In2Al3P3As2 [Cm], (010) surface, 4.0 Å film by PET-OMAD-S (machine-learned potential) -> surface energy 0.7 J/m²
WCoPt [Imm2], (110) surface, 10.9 Å film by mBEEF (remark: doubtful: it includes the strain energy of another functional's geometry) -> surface energy 2.4 J/m²
monoclinic IrBiP(110) surface [#14], 8.6 Å thin film by LDA (remark: doubtful: it includes the strain energy of another functional's geometry) -> surface energy 1.6 J/m²
tetragonal Mo₂Ni(101) surface [#140], 3.7 Å thin film by PBEsol -> surface energy 2.9 J/m²
tetragonal YTi₂Ga₂(100) surface [#139], 6.0 Å thin film by PET-OMat-S (machine-learned potential) -> surface energy 1.5 J/m²
monoclinic Mg₂GaAl₂(100) surface [#10], 13.0 Å thin film by rMS-RPBEl (remark: doubtful: it includes the strain energy of another functional's geometry) -> surface energy 0.8 J/m²
orthorhombic Y₃Sn₇(100) surface [#65], 4.4 Å thin film by LDA (remark: doubtful: it includes the strain energy of another functional's geometry) -> surface energy 1.0 J/m²
rhombohedral Cs₂SnHgBr₆(101̄0) surface [#148], 9.2 Å thin film by HSE06 (remark: doubtful: the cells may differ in a second way, such as a distortion that only some of them made, so their differences needn't come from the stated change) -> surface energy 0.0 J/m²
CaZnAs [C2/m], (010) surface, 12.6 Å film by HISS (remark: doubtful: it includes the strain energy of another functional's geometry) -> surface energy 0.7 J/m²
tetragonal PtCu₂(001) surface [#141], 5.6 Å thin film by PBEsol -> surface energy 2.1 J/m²
tetragonal ordered TiIn₀.₅Ga₀.₅(110) surface [#123], 6.1 Å thin film by LDA (remark: doubtful: it includes the strain energy of another functional's geometry) -> surface energy 1.7 J/m²
GaAl2AsSb2 [I-4m2], (100) surface, 8.5 Å film by PBEsol+D3(BJ) (remark: doubtful: it includes the strain energy of another functional's geometry) -> surface energy 0.9 J/m²
Sc4ZrCu5 [P4/mmm], (101) surface, 12.6 Å film by PBEsol -> surface energy 1.8 J/m²
MgCd2O3 [Cmc21], (100) surface, 5.3 Å film by r²SCAN+D3(BJ) -> surface energy 1.2 J/m²
tetragonal Sc₃SnO(100) surface [#127], 9.2 Å thin film by r²SCAN+rVV10 -> surface energy 1.5 J/m²
orthorhombic ordered Ba₁.₅Sr₁.₅Mg(100) surface [#71], 8.9 Å thin film by HISS (remark: doubtful: it includes the strain energy of another functional's geometry) -> surface energy 0.4 J/m²